SnMn3 (Fm-3m, No. 225) by DFT (LDA) (remark: not the ground state) → magnetic moment per atom 2.27 Bohr magnetons per atom
In2AuPd(110) surface (Fm-3m, No. 225), 4.7 Å thick film by DFT-HSE06 (remark: doubtful) → electron work function 4.41 eV
1T-ZrTe2 (P-3m1, No. 164), K dopant on a Zr site (K_Zr), 1-in-9 replacement by r2SCAN+rVV10 → substitution energy 3.41 eV
CrLaS3(001) surface (Pnma, No. 62), 6.5 Å thick film by HISS → CBM depth below vacuum 3.30 eV